Crystal, Space group, Case, Theory, Remark, Result
low-density amorphous InGaZnO4 (5.53 g/cm³), -, "O atom (neighbours Zn at 1.95 Å (which has 4 O), Zn at 1.96 Å (5 O), In at 2.21 Å (6 O), In at 2.28 Å (6 O)), defect-free, quenched sample 8", r²SCAN ΔSCF, not checked against measurements; a learned potential made the glass, core-level O 1s binding-energy shift (relative to its element's mean in the defect-free film) -0.79 eV
low quartz (SiO2), -, "B–Li complex (B_Si–Li_i), charge 0, atom: O with 1 B at 1.52 Å, 1 Si at 1.61 Å and 1 Li at 1.87 Å, 1.5 Å from the defect", r²SCAN ΔSCF, such values missed their lab check, core-level O 1s binding-energy shift (relative to the perfect crystal) -0.63 eV; initial-state part of the O 1s shift (relative to the perfect crystal) -0.48 eV; final-state (screening) part of the O 1s shift (relative to the perfect crystal) -0.15 eV
structural model 2 of SiO2 on (111)-oriented Si, -, O atom (bonded to 2 Si at 1.62 to 1.66 Å with an angle of 126°; 0.1 Å into the Si from the interface) in a stack, PBEsol ΔSCF on HSE06 geometries, atoms' shifts narrowly missed their lab check; one small model of the interface; includes this model's interface dipole, core-level O 1s binding-energy shift (relative to the mean line inside the amorphous SiO2) -1.31 eV; initial-state part of the O 1s shift (relative to the mean line inside the amorphous SiO2) -0.19 eV; final-state (screening) part of the O 1s shift (relative to the mean line inside the amorphous SiO2) -1.12 eV
rhombohedral LaAlO3, R-3c, "vacancy of O, charge +2, atom: O with 2 Al at 1.77 to 1.89 Å and 4 La at 2.58 to 2.87 Å, 3.8 Å from the defect", r²SCAN ΔSCF, such values missed their lab check, core-level O 1s binding-energy shift (relative to the perfect crystal) 0.67 eV; initial-state part of the O 1s shift (relative to the perfect crystal) 0.53 eV; final-state (screening) part of the O 1s shift (relative to the perfect crystal) 0.14 eV